Computed values

When Mg$_3$Ga$_3$N$_5$ [R$\bar{3}$m] is calculated with HSE, the net magnetization is 0.00 Bohr magnetons per atom.

When ScZr$_2$Co [Pnma] is calculated with r²SCAN, the net magnetization is 0.00 Bohr magnetons per atom.

When MoGa$_2$ [Cmcm] is calculated with r²SCAN, the net magnetization is 0.00 Bohr magnetons per atom.

When MgZr$_2$N$_3$ [Immm] is calculated with r²SCAN, the net magnetization is 0.00 Bohr magnetons per atom.

When Rb$_2$As$_2$P [Fmmm] is calculated with r2SCAN+rVV10, the net magnetization is 0.00 Bohr magnetons per atom.

We ran r²SCAN on Y$_2$(CN$_2$)NCl [Cmmm] and found that its net magnetization is 0.00 Bohr magnetons per atom.

We ran r²SCAN on Re$_5$Tc$_2$CN$_2$ [P$\bar{6}$m2] and found that its net magnetization is 0.00 Bohr magnetons per atom.

We ran r²SCAN on CuS2 [Pa-3] and found that its net magnetization is 0.00 Bohr magnetons per atom.